Calculated properties

When a surface Mo atom (bonded to O and 10 Mo, and to Cl of the adsorbate; 1.1 Å below the adsorbate-free surface's top heavy atom; one of 2 alike) beside reacted AlCl3 (split into AlCl2 (on O) and Cl (on Mo)) on Mo(110), with half a layer of O in threefold hollows (2×1) (coverage 0.89 per nm²) is calculated with r2SCAN on r2SCAN+rVV10 geometries (remark: other products may be lower), the Q$_{Bader}$ of Mo (ground state) is 0.50 e, the Bader charge of Mo with the core hole (hole charge included) is 0.05 e and the difference between the highest and lowest initial-state Mo 3d5/2 shifts of like atoms is 0.06 eV. We ran r2SCAN on $\mathrm{Al_{i}}$ in Al$_{3}$Li (Pm-3m) (remark: not checked against measurements; its lowest form is Al on Li's site plus Li interstitial; an unusually small prefactor, for which the harmonic approximation is untested) and found that its Vineyard prefactor is 0.086 THz.